First-principles data

crystal & symmetry & theory & result \\
\hline
MnSnO$_3$ & R$\bar{3}$c, No. 167 & HSE06 & calculated E$_{gap}$ 2.51 eV \\
Sr$_5$ZrTi$_4$O$_{15}$ & Cmmm, No. 65 & r2SCAN shifted to the HSE06 gap & refractive index at 589 nm for light polarized along a 2.25; refractive index at 589 nm for light polarized along b 2.25; refractive index for 589 nm light polarised parallel to the c-axis 2.24 \\
AgHfF6 & Fm-3m & r2SCAN shifted to the HSE06 gap & linear absorption coefficient (direct transitions, 589 nm) 0.00 per μm; ideal solar cell efficiency for a 0.5 μm thick absorber with direct absorption only 9.5 % \\
C$_6$H$_8$GdNO$_9$S & P$\bar{1}$, No. 2 & r2SCAN+rVV10 shifted to the HSE06 gap & threshold energy for direct absorption of 1 per micrometer 4.03 eV; calculated absorption onset relative to the band gap 0.01 eV; threshold energy for direct absorption of 10 per micrometer 4.05 eV; linear absorption coefficient (direct transitions, 589 nm) 0.00 per μm; ideal solar cell efficiency for a 0.5 μm thick absorber with direct absorption only 0.0 % \\
RuSn$_2$ & I4/mcm, No. 140 & r²SCAN & bulk modulus 133 GPa \\
C$_6$H$_8$ClCuN$_2$ & C2/c, No. 15 & r2SCAN+rVV10 & energy above hull (E$_{hull}$) 190 meV atom⁻¹; cohesion energy 4.59 eV/atom; crystal density 1.93 g/cm3 \\
Ba$_2$RhPt & Amm2, No. 38 & r²SCAN & nearest-neighbour Rh–Pt distance 2.54 Å; nearest-neighbour Ba–Rh distance 3.04 Å; nearest-neighbour Ba–Pt distance 3.15 Å \\
orthorhombic WO$_3$ & Pbcn, No. 60 & r²SCAN & m$_h$* (∥ c) 1.7 m₀; hole effective mass along the a axis 4.3 m₀; effective hole mass parallel to b 4.7 m₀ \\
V$_5$Se$_8$ & C2/m, No. 12 & r²SCAN & electronic density of states at the Fermi level N(E$_F$) 0.060 per eV per atom \\
NaNp$_2$F$_8$ & P$\bar{1}$, No. 2 & r2SCAN+U & calculated band gap in the presence of spin-orbit coupling 0.00 eV \\
Cs2UCl5F & Cm & HSE06 & calculated E$_{gap}$ 3.41 eV \\
BaY$_2$O$_4$ & Cmcm, No. 63 & r²SCAN & electron DOS effective mass 0.67 m₀; effective density of states in the conduction band at 300 K 1.4e+19 cm⁻³; gap to the next-higher conduction band 0.35 eV; hole mass 3.5 m₀; m$_{dh}$* 7.9 m₀; VB effective density of states at 300 K 5.6e+20 cm⁻³ \\
PbCdI2Br2 & C2/m & r2SCAN shifted to the HSE06 gap + spin-orbit coupling & refractive index at 589 nm for light polarized at 44° to a 2.34; refractive index at 589 nm for light polarized along b 2.40; principal refractive index at 589 nm (axis inclined 15° to c) 2.53 \\
Rh$_5$GeSi$_2$ & Pbam, No. 55 & r²SCAN & nearest-neighbour Rh–Si distance 2.31 Å; nearest-neighbour Rh–Ge distance 2.40 Å \\
CePt$_4$B & P6/mmm, No. 191 & r²SCAN & main component V$_{zz}$ of the EFG tensor at B -0.38 ×10²¹ V/m²; η of the EFG at B 0.01; magnitude of the B quadrupole coupling constant 0.369 MHz; highest ν$_{NQR}$(B) 0.185 MHz \\
Cs$_2$Re$_2$S$_5$ & R$\bar{3}$c, No. 167 & r2SCAN+rVV10 & mean net atomic charge of Cs from Bader analysis 0.81 e; mean net atomic charge of Re from Bader analysis 0.98 e; mean net atomic charge of S from Bader analysis -0.72 e \\
Nb5Ga13 & Cmmm & r²SCAN & average interband ε₂ between 800 and 2500 nm 17 \\
LiIn2NpCl6 & C2/m & r2SCAN+rVV10 & m* of holes at 19° from the normal to (100) 29 m₀ \\
Ca2TaN3 & Cmc21 & r²SCAN & electron DOS effective mass 3.2 m₀; effective density of states in the conduction band at 300 K 1.4e+20 cm⁻³; gap to the next-higher conduction band 0.02 eV; hole mass 4.4 m₀; m$_{dh}$* 5.8 m₀; VB effective density of states at 300 K 3.5e+20 cm⁻³ \\
UCs3S4 & Cmmm & r2SCAN+rVV10 & formation energy per atom -1.55 eV/atom \\
ZnMnTeO$_6$ & P$\bar{3}$1c, No. 163 & r2SCAN+U & pressure derivative of the band gap 13.1 meV/GPa; calculated slope of E$_g$ versus the natural logarithm of volume -1.87 eV; calculated dE_g^dir/d ln V -1.83 eV; volume scaling exponent of the magnetic moment 0.29; bulk modulus −V(∂P/∂V) 143 GPa \\
NaV(HPO$_4$)$_2$ & C2/c, No. 15 & r2SCAN+U & elastic tensor component C$_{46}$ 9.7 GPa \\
Mg$_8$RhGe$_2$ & C2/m, No. 12 & r²SCAN & formation energy per atom -0.24 eV/atom \\
ScRhGa$_4$ & Cmcm, No. 63 & r²SCAN & orbital-resolved DOS at E$_F$ for Sc 3d (eV⁻¹ per Sc atom) 0.50; orbital-resolved DOS at E$_F$ for Rh 4d (eV⁻¹ per Rh atom) 0.30; orbital-resolved DOS at E$_F$ for Ga 4s (eV⁻¹ per Ga atom) 0.039; orbital-resolved DOS at E$_F$ for Ga 4p (eV⁻¹ per Ga atom) 0.18 \\
SrNpAs$_2$ & R$\bar{3}$m, No. 166 & r2SCAN+rVV10 & mean net atomic charge of Sr from Bader analysis 1.42 e; mean net atomic charge of Np from Bader analysis 1.66 e; mean net atomic charge of As from Bader analysis -1.54 e \\
Ag5SbS4 & Immm & r²SCAN & hole effective mass along the a axis 0.18 m₀; effective hole mass parallel to b 0.21 m₀; m$_h$* (∥ c) 20 m₀ \\
Ga$_2$SnBi$_2$ & I4/mmm, No. 139 & r2SCAN+rVV10 & calculated E$_{gap}$ 0.00 eV \\
Mg$_2$Zr$_3$TiC$_2$ & P3m1, No. 156 & r²SCAN & plasma energy 3.22 eV; root-mean-square Fermi velocity 3.26 ×10⁵ m/s; bulk resistivity × electron mean free path 18.3 ×10⁻¹⁶ Ω m²; minimum plasma energy ħω_p 1.84 eV; maximum plasma frequency 3.73 eV; product of resistivity and electron mean free path along the most favourable axis 14.3 ×10⁻¹⁶ Ω m² \\
TiCoAl$_2$ & P4/mmm, No. 123 & r²SCAN & mean net atomic charge of Ti from Bader analysis 0.76 e; mean net atomic charge of Co from Bader analysis -2.42 e; mean net atomic charge of Al from Bader analysis 0.83 e \\
YbPd & Pnma, No. 62 & r²SCAN & nearest-neighbour spacing d(Pd–Pd) 2.81 Å; nearest-neighbour Yb–Pd distance 2.95 Å \\
BaY2ZnS5 & I4/mcm & r²SCAN & electron band mass 0.53 m₀ \\
BaAg2CuV2O8 & P-1 & r2SCAN+U & net magnetic moment μ 0.07 Bohr magnetons per atom \\